- Si (C2/m): r²SCAN lowest optical-branch frequency at the BZ center (negative for an imaginary mode) 96.38 cm-1
- Cu6HfY2 (P6/mmm): PET-OMat-S (machine-learned potential) lowest optical-branch frequency at the BZ center (negative for an imaginary mode) 67.87 cm-1
- Al4InYSc6N12 (Cm): PET-OMAD-S+D3(BJ) (machine-learned potential) lowest optical-branch frequency at the BZ center (negative for an imaginary mode) 61.49 cm-1
- ZnLaP (P63/mmc): PET-OMAD-S (machine-learned potential) lowest optical-branch frequency at the BZ center (negative for an imaginary mode) 91.20 cm-1
- SnCo2Ti (P4/mmm), biaxial ε_∥ = +1%, (001) plane: r²SCAN lowest optical-branch frequency at the BZ center (negative for an imaginary mode) 131.7 cm-1
- CdGe4Se5 (I4/mmm): r²SCAN lowest optical-branch frequency at the BZ center (negative for an imaginary mode) -111.5 cm-1
- Cu3V (Pm-3m): HSE lowest optical-branch frequency at the BZ center (negative for an imaginary mode) 151.4 cm-1
- Ga2SeTe2 (Imm2): PET-OMAD-S+D3(BJ) (machine-learned potential) lowest optical-branch frequency at the BZ center (negative for an imaginary mode) 50.17 cm-1